According to optB88-vdW//r2SCAN+rVV10, the reaction NiCp2 → Ni(C5H5)* + C5H5* (NiCp2 = bis(cyclopentadienyl)nickel) at a full inhibitor layer of aniline (bound by aniline → C6H6N* + ½ H2; 1.9 per nm²), less one molecule per cell, on Ru (0001), bare (1.57 nm² cell) (remark: not checked against measurements) has a reaction energy (from the separated reactants to the adsorbed products) of -3.98 eV.